Simulation summary

DFT (LDA) run on MoSe2Te2Zr, sheet finished: formation energy per atom = -0.59 eV atom⁻¹
DFT (PBEsol) run on InGaNAs (P3m1) finished: formation energy per atom = 0.18 eV atom⁻¹
DFT (PBE) run on CdLi6O4 (P42/nmc) finished: formation energy per atom = -1.71 eV atom⁻¹
DFT (PBE) run on CoGaMnNb (F-43m) (remark: doubtful: it includes the strain energy of another functional's geometry) finished: formation energy per atom = -0.17 eV atom⁻¹
DFT (PBE) run on Ge2S5Sc2 (P-3m1) (remark: doubtful: it includes the strain energy of another functional's geometry) finished: formation energy per atom = -1.16 eV atom⁻¹
rev-vdW-DF2 run on θ-Ni2Si (P63/mmc) (remark: doubtful: it includes the strain energy of another functional's geometry) finished: formation energy per atom = -0.50 eV atom⁻¹ [expt.: Ni2Si (anti-PbCl2 type, low-temperature form, Pnma): formation enthalpy -132 kJ/mol, or -0.455 eV/atom (298 K)]
PW91 run on TaW (Cmmm) finished: formation energy per atom = -0.06 eV atom⁻¹
DFT (r2SCAN) run on CoGePtSi (Pmn21) (remark: doubtful: it includes the strain energy of another functional's geometry) finished: formation energy per atom = -0.41 eV atom⁻¹
DFT (PBE) run on Sr2SnZrO6 (P4/mmm) (remark: doubtful: it includes the strain energy of another functional's geometry) finished: formation energy per atom = -2.77 eV atom⁻¹
MACE-MPA-0 (machine-learned potential) run on Hg3S2Te (I4/mmm) finished: formation energy per atom = 0.03 eV atom⁻¹
SevenNet-0 (machine-learned potential) run on B2 CoSi finished: formation energy per atom = -0.45 eV atom⁻¹ [expt.: CoSi (P213): formation enthalpy -100.4 kJ/mol (298 K)]
PET-MAD-S 1.6 (machine-learned potential) run on Rb2ClBr (P4mm) finished: formation energy per atom = -2.14 eV atom⁻¹